First-principles data

* HfMo2N4V (P3m1), +1% biaxial strain parallel to (0001), zero out-of-plane strain: SevenNet-0 (machine-learned potential) strain energy per atom 4.340 meV atom⁻¹, mean in-plane stress σ_∥ (positive = tensile) 6.610 GPa
* Br2H2OSZr2 (Pm), sheared by +1.2% between the [100] and [010] axes: MACE-MPA-0+D3(BJ) (machine-learned potential) strain energy per atom 0.498 meV atom⁻¹, σ_shear 0.787 GPa
* SiSn (P63mc), ε_biax = +1% in the (0001) plane: PET-OMAD-S (machine-learned potential) strain energy per atom 1.962 meV atom⁻¹, mean in-plane stress σ_∥ (positive = tensile) 1.170 GPa
* 4H-silver (P63/mmc), -1% uniaxial strain parallel to [0001]: SCC-DFTB (tight binding) (remark: doubtful: the k-mesh, or the interpolation on it, may be too coarse) strain energy per atom 0.594 meV atom⁻¹, σ (uniaxial, tension positive) -0.831 GPa
* Pb6SSe4Te (P3m1), ε_biax = +2.4% in the (0001) plane: PBEsol strain energy per atom 7.131 meV atom⁻¹, mean in-plane stress σ_∥ (positive = tensile) 1.642 GPa
* InBr (Cmcm), -1.5% biaxial strain in the (010) plane: LDA strain energy per atom 2.078 meV atom⁻¹, mean in-plane stress σ_∥ (positive = tensile) -0.778 GPa
* Fe9Ge (C2/m), +2.4% uniaxial strain parallel to [001]: MACE-MPA-0 (machine-learned potential) strain energy per atom 6.533 meV atom⁻¹, σ (uniaxial, tension positive) 7.112 GPa
* ε1-copper germanide (Pmmn), ε_biax = +2% in the (001) plane: PET-MAD-S 1.6 (machine-learned potential) strain energy per atom 5.237 meV atom⁻¹, mean in-plane stress σ_∥ (positive = tensile) 3.246 GPa
* C8H14O4 (P1), ε_biax = +0.5% in the (010) plane: MACE-MPA-0+D3(BJ) (machine-learned potential) (remark: doubtful: it relaxed to a cell whose proportions differ from the given one's by over 8%) strain energy per atom 0.027 meV atom⁻¹, mean in-plane stress σ_∥ (positive = tensile) 0.118 GPa
* Ga3B3As4Bi2 (P3m1), +4.5% uniaxial strain along [11-20]: PBEsol strain energy per atom 14.89 meV atom⁻¹, σ (uniaxial, tension positive) 5.095 GPa
* Sb2InSn (P4/mmm), -2% biaxial strain in the (001) plane: PET-OMAD-S (machine-learned potential) strain energy per atom 10.31 meV atom⁻¹, mean in-plane stress σ_∥ (positive = tensile) -3.118 GPa
* alpha-nitrogen (N), -2.4% uniaxial strain parallel to [110]: rev-vdW-DF2 strain energy per atom -0.068 meV atom⁻¹, σ (uniaxial, tension positive) 0.011 GPa
* Cd2S2Te3Zn3 (R3m), ε_biax = +2% in the (0001) plane: r2SCAN strain energy per atom 6.068 meV atom⁻¹, mean in-plane stress σ_∥ (positive = tensile) 1.852 GPa
* AsBiCdO5 (P-1), +3% biaxial strain parallel to (001), zero out-of-plane strain: PBEsol strain energy per atom 8.509 meV atom⁻¹, mean in-plane stress σ_∥ (positive = tensile) 3.253 GPa
* C6TiW3Zr2 (P4mm), ε_biax = +1% in the (100) plane: PET-OMat-S (machine-learned potential) strain energy per atom 3.604 meV atom⁻¹, mean in-plane stress σ_∥ (positive = tensile) 5.175 GPa
* AsGe2Mg2P3 (Pm), -3% uniaxial deformation along [001], cell otherwise fixed: r2SCAN0 strain energy per atom 7.834 meV atom⁻¹, σ (uniaxial, tension positive) -3.797 GPa